Computed values

Q: What does r2SCAN meta-GGA give for Li3GaF6 in C2/c?
A: The heat of formation is -3.10 eV atom⁻¹.

Task: estimate the r2SCAN meta-GGA result for intermetallic FeRuPt14 in Amm2.
Answer: heat of formation -0.04 eV atom⁻¹

Q: What does r2SCAN+U give for V4O5F7 in P1?
A: The heat of formation is -2.77 eV atom⁻¹.

Task: estimate the r2SCAN+U result for calcium chromium fluoride (Ca2CrF6) in P2_1/c.
Answer: heat of formation -3.64 eV atom⁻¹